First-principles data

According to PET-MAD-S 1.6 (machine-learned potential), Bi1 In1 O8 V2 (I-4m2) has a highest phonon frequency at q = 0 for the cell used in the calculation of 906.0 cm-1.
According to r²SCAN, InGaS2Te (Cc) has a highest phonon frequency at q = 0 for the cell used in the calculation of 366.1 cm-1 and a ΔE_mix vs. I41md Ga2S2Te and I41md In2S2Te of 1.345 meV atom⁻¹.
At the PET-MAD-S 1.6 (machine-learned potential) level, Ag1 In1 Pd1 Pt1 (Cmm2) shows a highest phonon frequency at q = 0 for the cell used in the calculation of 181.4 cm-1.
At the MACE-MPA-0 (machine-learned potential) level, Fe3 Ga1 In2 Nb3 Ni3 (Imm2) shows a highest phonon frequency at q = 0 for the cell used in the calculation of 229.7 cm-1 and a ΔE_mix vs. F-43m NbFeNiGa and F-43m NbFeNiIn of -1.999 meV atom⁻¹.
At the PET-OMAD-S (machine-learned potential) level, P1 S3 Sb2 Sc6 (C2/m) shows a highest phonon frequency at q = 0 for the cell used in the calculation of 321.7 cm-1.
According to PET-OMat-S (machine-learned potential), Pb2 S2 Se3 Sn3 (Imm2) has a highest phonon frequency at q = 0 for the cell used in the calculation of 193.7 cm-1.
At the PET-OMAD-S (machine-learned potential) level, alpha-tungsten(VI) oxide (P4/nmm) (-3.6% biaxial strain parallel to (100)) (remark: doubtful: the cell's symmetry or starting geometry may have kept it from a lower structure) shows a highest phonon frequency at q = 0 for the cell used in the calculation of 1043 cm-1, a total energy per atom referenced to zero strain of 38.20 meV atom⁻¹ and a mean in-plane stress σ∥ (positive = tensile) of -7.706 GPa.
According to HSE, Au4 Ni1 (I4/m) has a highest phonon frequency at q = 0 for the cell used in the calculation of 163.8 cm-1.
According to rev-vdW-DF2, As1 H2 Sb1 Sr2 (Pm) has a highest phonon frequency at q = 0 for the cell used in the calculation of 1777 cm-1.
At the vdW-DF2 level, Hg1 Mg2 S1 Te3 Zn1 (Cm) shows a highest phonon frequency at q = 0 for the cell used in the calculation of 308.6 cm-1 and a ΔE_mix vs. I-42m Mg2HgZnS4 and I-42m Mg2HgZnTe4 of 17.27 meV atom⁻¹.
According to r2SCAN+rVV10, Cl2 Pb2 Te1 (C2/m) has a highest phonon frequency at q = 0 for the cell used in the calculation of 177.1 cm-1.
According to r²SCAN, S5 Se3 Sn2 W1 Zr1 (P1) (remark: doubtful: the cells may differ in a second way, such as a distortion that only some of them made, so their differences needn't come from the stated change) has a highest phonon frequency at q = 0 for the cell used in the calculation of 381.1 cm-1.
According to r²SCAN, Cl4 I2 Rb2 Se1 (I4/mmm) has a highest phonon frequency at q = 0 for the cell used in the calculation of 262.0 cm-1.
At the GGA-PBEsol level, Ca4 S1 Se4 Sr2 Te1 (C2) shows a highest phonon frequency at q = 0 for the cell used in the calculation of 228.6 cm-1, a ΔE_mix vs. C2 Sr2Ca4TeSe5 and C2 Sr2Ca4TeS5 of 1.461 meV atom⁻¹ and a harmonic mean of the directional hole effective masses of 0.396 m_e.
According to GGA-PBEsol, Mg1 O2 V1 (C2/m) (uniaxial strain ∥ [100]: +2%) has a highest phonon frequency at q = 0 for the cell used in the calculation of 554.6 cm-1, a highest spin moment of any atom of 2.217 μ_B, a total energy per atom referenced to zero strain of 2.628 meV atom⁻¹ and a uniaxial tensile stress (negative in compression) of 4.754 GPa.
At the SevenNet-0 (machine-learned potential) level, Cl2 Mn1 Zn1 (C2/m) (fixed MnHgCl2 cell) (remark: doubtful: it relaxed to a cell whose proportions differ from the given one's by over 8%) shows a highest phonon frequency at q = 0 for the cell used in the calculation of 229.2 cm-1.
At the r2SCAN+D3(BJ) level, Ge2 S1 Se1 Te2 (Cm) shows a highest phonon frequency at q = 0 for the cell used in the calculation of 387.9 cm-1 and a ΔE_mix vs. Cm Ge2SSe3 and Cm Ge2STe3 of 5.448 meV atom⁻¹.
At the MACE-MPA-0 (machine-learned potential) level, CaFe2O3 (Immm) shows a highest phonon frequency at q = 0 for the cell used in the calculation of 489.6 cm-1.
According to r2SCAN+D3(BJ)-ATM, Be3 Te4 Zn1 (P-43m) has a highest phonon frequency at q = 0 for the cell used in the calculation of 502.0 cm-1 and a ΔE_mix vs. F-43m ZnTe and F-43m BeTe of 17.49 meV atom⁻¹.
According to PET-OMat-S (machine-learned potential), Al4 As1 N2 P1 (Cm) has a highest phonon frequency at q = 0 for the cell used in the calculation of 636.9 cm-1.
At the MACE-MPA-0 (machine-learned potential) level, nickel(II) oxide (Cmcm) shows a highest phonon frequency at q = 0 for the cell used in the calculation of 545.6 cm-1.
According to SevenNet-l3i5 (machine-learned potential), alpha-lithium gallate has a highest phonon frequency at q = 0 for the cell used in the calculation of 557.3 cm-1.
At the EAM (force field) level, Al1 Au1 Mg2 Pd1 (C2/c) (remark: doubtful: it relaxed to a cell whose proportions differ from the given one's by over 8%) shows a highest phonon frequency at q = 0 for the cell used in the calculation of 291.9 cm-1 and a ΔE_mix vs. Immm Mg2Pd2Al and Immm Mg2Au2Al of -3.179 meV atom⁻¹.
According to GGA-PBEsol, Ge1 O8 Si1 Zr2 (I-4m2) has a highest phonon frequency at q = 0 for the cell used in the calculation of 962.3 cm-1 and a ΔE_mix vs. I41/amd ZrSiO4 and I41/amd ZrGeO4 of 6.009 meV atom⁻¹.